Simulation summary

When Li2MgSiO4 (I-42m) is calculated with r2SCAN, the calculated density is 2.69 g/cm^3 and the cohesive energy E_c is 5.39 eV atom⁻¹.
When NpRh2Al (I4/mmm, No. 139) is calculated with r2SCAN, the calculated density is 11.37 g/cm^3, the decomposition energy (negative if stable) is 144 meV/atom, the cohesive energy E_c is 5.45 eV atom⁻¹ and the DOS(E_F) is 0.56 per eV per atom.
We ran r2SCAN on KUTaO6 (Cmme, No. 67) and found that its calculated density is 4.79 g/cm^3, its decomposition energy (negative if stable) is 98 meV/atom and its cohesive energy E_c is 6.47 eV atom⁻¹.
When montroseite VO(OH) is calculated with r2SCAN, the calculated density is 3.99 g/cm^3, the decomposition energy (negative if stable) is -15 meV/atom, the cohesive energy E_c is 5.24 eV atom⁻¹ and the DOS(E_F) is 0.07 per eV per atom. In experiments on it, the density is 4 g/cm³ (montroseite).
We ran r2SCAN+rVV10 on RhAsO4 (I4_1md, No. 109) and found that its calculated density is 6.75 g/cm^3, its decomposition energy (negative if stable) is -15 meV/atom and its cohesive energy E_c is 4.56 eV atom⁻¹.
When Ti3Ta2Os5 (P4/mmm, No. 123) is calculated with PBE, the calculated density is 15.76 g/cm^3, the decomposition energy (negative if stable) is -2 meV/atom, the cohesive energy E_c is 7.95 eV atom⁻¹ and the DOS(E_F) is 0.58 per eV per atom.
We ran r2SCAN on Sr2Ni3CuP4 (P-4m2, No. 115) (non-spin-polarized) and found that its calculated density is 5.29 g/cm^3, its cohesive energy E_c is 4.30 eV atom⁻¹ and its DOS(E_F) is 0.57 per eV per atom.
When FeOF (Pmn2_1, No. 31) is calculated with r2SCAN+rVV10, the calculated density is 4.66 g/cm^3, the decomposition energy (negative if stable) is -2 meV/atom and the cohesive energy E_c is 5.03 eV atom⁻¹. Measurements on FeOF (rutile, P42/mnm) find a density of 4.56 g/cm³ (X-ray density, X-ray cell).
When CoFeF4 (I4_1md, No. 109) is calculated with r2SCAN+U, the calculated density is 4.41 g/cm^3 and the decomposition energy (negative if stable) is 1 meV/atom.
When CrAs2O7 (P1, No. 1) is calculated with r2SCAN, the calculated density is 4.39 g/cm^3, the decomposition energy (negative if stable) is 38 meV/atom and the cohesive energy E_c is 4.38 eV atom⁻¹.
When Cs2MnVBr6 (Fm-3m, No. 225) is calculated with PBE, the calculated density is 4.50 g/cm^3, the decomposition energy (negative if stable) is 84 meV/atom and the cohesive energy E_c is 3.09 eV atom⁻¹.
When CsAsF4 (C2, No. 5) is calculated with r2SCAN+rVV10, the calculated density is 3.85 g/cm^3, the decomposition energy (negative if stable) is 7 meV/atom and the cohesive energy E_c is 3.84 eV atom⁻¹.
When Fe5O5(OH)3 (Cm, No. 8) is calculated with r2SCAN, the calculated density is 4.50 g/cm^3, the decomposition energy (negative if stable) is 61 meV/atom, the cohesive energy E_c is 4.71 eV atom⁻¹ and the DOS(E_F) is 0.28 per eV per atom.
We ran r2SCAN on K2PdTeO5 (P2_1/m, No. 11) and found that its calculated density is 4.23 g/cm^3, its decomposition energy (negative if stable) is 33 meV/atom and its cohesive energy E_c is 3.79 eV atom⁻¹.
When Li2FeCrO4 (C2/m, No. 12) is calculated with r2SCAN+U, the calculated density is 4.32 g/cm^3 and the decomposition energy (negative if stable) is 12 meV/atom.
We ran r2SCAN on FePdGe2 (P2_1/m, No. 11) and found that its calculated density is 8.58 g/cm^3, its decomposition energy (negative if stable) is 68 meV/atom, its cohesive energy E_c is 4.30 eV atom⁻¹ and its DOS(E_F) is 0.30 per eV per atom.
When Ba3ScSe4F (I4/mcm, No. 140) is calculated with r2SCAN, the calculated density is 4.88 g/cm^3 and the cohesive energy E_c is 4.79 eV atom⁻¹.
We ran r2SCAN on TbThN2F (P3m1, No. 156) and found that its calculated density is 9.49 g/cm^3.
We ran PBE on CrReO4 (C2/m, No. 12) and found that its calculated density is 8.05 g/cm^3, its decomposition energy (negative if stable) is 9 meV/atom, its cohesive energy E_c is 5.82 eV atom⁻¹ and its DOS(E_F) is 0.35 per eV per atom.
When Rb2USe4 (I4/mmm, No. 139) is calculated with r2SCAN+rVV10, the calculated density is 4.90 g/cm^3, the decomposition energy (negative if stable) is 63 meV/atom and the cohesive energy E_c is 3.95 eV atom⁻¹.
We ran PBE on L12 CoPd3 and found that its calculated density is 10.88 g/cm^3, its cohesive energy E_c is 3.99 eV atom⁻¹ and its DOS(E_F) is 1.61 per eV per atom.
We ran r2SCAN+U on MnFeSiO4 (Pnma) and found that its calculated density is 4.27 g/cm^3 and its decomposition energy (negative if stable) is 12 meV/atom. Experiment gives MnFeSiO4 (Pnma) a density of 4.249 g/cm³ (olivine, 298 K, X-ray diffraction).
When Na2Mo5O14 (Immm, No. 71) (non-spin-polarized) is calculated with r2SCAN, the calculated density is 4.89 g/cm^3, the cohesive energy E_c is 5.44 eV atom⁻¹ and the DOS(E_F) is 0.265 per eV per atom.
We ran r2SCAN+U on MnGaCrO5 (Cc, No. 9) and found that its calculated density is 5.42 g/cm^3.
When KFeO (I4/mmm, No. 139) is calculated with r2SCAN, the calculated density is 2.97 g/cm^3 and the cohesive energy E_c is 3.84 eV atom⁻¹.
When LiYB2C6 (P-6m2) is calculated with r2SCAN, the calculated density is 3.17 g/cm^3, the decomposition energy (negative if stable) is 159 meV/atom, the cohesive energy E_c is 6.55 eV atom⁻¹ and the DOS(E_F) is 0.15 per eV per atom.
We ran PBE on Ti2Ni5Pd (Cmcm, No. 63) and found that its calculated density is 8.31 g/cm^3, its decomposition energy (negative if stable) is 31 meV/atom, its cohesive energy E_c is 5.24 eV atom⁻¹ and its DOS(E_F) is 0.21 per eV per atom.
We ran r2SCAN on RbLa3O5 (P6_3mc, No. 186) and found that its calculated density is 5.85 g/cm^3, its decomposition energy (negative if stable) is 51 meV/atom and its cohesive energy E_c is 6.22 eV atom⁻¹.
We ran r2SCAN+rVV10 on LaAcCl6 (P-3, No. 147) and found that its calculated density is 4.38 g/cm^3, its decomposition energy (negative if stable) is 2 meV/atom and its cohesive energy E_c is 4.91 eV atom⁻¹.
When Hf2BTe MAX phase is calculated with PBE, the calculated density is 10.93 g/cm^3, the decomposition energy (negative if stable) is -7 meV/atom, the cohesive energy E_c is 6.13 eV atom⁻¹ and the DOS(E_F) is 0.51 per eV per atom.
We ran r2SCAN+rVV10 on KCuZnAs4 (I-4m2, No. 119) and found that its calculated density is 4.75 g/cm^3, its decomposition energy (negative if stable) is 100 meV/atom, its cohesive energy E_c is 2.90 eV atom⁻¹ and its DOS(E_F) is 0.22 per eV per atom.
When Sc5Nb5Si8 (P-1, No. 2) is calculated with PBE, the calculated density is 4.91 g/cm^3, the decomposition energy (negative if stable) is 19 meV/atom, the cohesive energy E_c is 5.92 eV atom⁻¹ and the DOS(E_F) is 0.59 per eV per atom.